Simulation summary

Ti3Mg deposited on ZrO2 by r²SCAN with HSE06 band edges (remark: a learned potential made the glass; doubtful) => p-type Schottky barrier height 4.30 eV